First-principles data

We ran HSE06 ΔSCF on r2SCAN+rVV10 geometries on a Hf atom (bonded to 11 C and O, and to F of the surface) of intact adsorbed Hf(MeCp)2Me(OMe) on amorphous SiO2 with 4.1 F per nm² (coverage 0.69 per nm²) (remark: not checked against measurements; one small patch, and a learned potential made the glass; the surface is metastable, as it has a lower form; partly dissociated, with a bond stretched by over 18%; less sure for a transition metal in a compound) and found that its core-level Hf 4f7/2 binding-energy shift (relative to Hf bonded to O and 11 C in gaseous Hf(MeCp)2Me(OMe)) is 1.02 eV. When Mg<sub>Al</sub>–Si<sub>Al</sub> in theta-aluminum(III) oxide (charge +1, spin 1/2, on the Al site with 4 O at a mean 1.77 Å and the Al site with 6 O at a mean 1.93 Å, about C1 symmetry, nucleus: Si with 4 O at 1.62 to 1.67 Å, part of the defect, 4.38 Å from the atom with the most spin) is calculated with DD-PBE0 on HSE06 geometries (remark: HSE06, which gave the structure, may spread the hole too far; the isotropic part lacks core polarization), the ²⁹Si isotropic hf coupling (A<sub>xx</sub> + A<sub>yy</sub> + A<sub>zz</sub>)/3 is 0.09 MHz and the ²⁹Si anisotropic hyperfine parameter b (with A∥ = a + 2b) is -0.22 MHz. We ran r2SCAN+rVV10 on an N atom (bonded to H, C and Si, and to Hf of the surface; donating an H bond to O; one of 2 alike) of intact adsorbed SiH2(NHtBu)2 on bare monoclinic HfO2(-111) (coverage 0.76 per nm²) (remark: at best metastable, as a reacted form is lower) and found that its interatomic distance between bonded N and H atoms is 1.03 Å, its interatomic distance between bonded N and C atoms is 1.50 Å, its interatomic distance between bonded N and Si atoms is 1.85 Å, its interatomic distance of the N-Hf bond (adsorbate to substrate) is 2.42 Å, its hydrogen-bond distance from the donated H to the O acceptor is 2.24 Å and its perpendicular height above the outermost heavy atom of the adsorbate-free substrate is 1.2 Å.